We ran r2SCAN on the (100) surface plane of Li₂BaSiTe₄ (space group I4̄2m) (3.7 Å film) and found that its VBM depth below vacuum is 5.50 eV.
We ran HISS on the (010) surface plane of InGaAlP₃ (space group Cc) (5.9 Å film) and found that its VBM depth below vacuum is 6.01 eV.